{"formula": "MgZn2BeO4", "sg": "I-42m", "xc": "r²SCAN", "shear modulus [GPa]": 62, "Young's modulus [GPa]": 164}
{"formula": "Zr6CCl12", "sg": "R-3", "xc": "HSE06", "remark": "with a line 66% as strong at 228 cm⁻¹", "frequency of the strongest Raman line in HSE06 [cm⁻¹]": 211}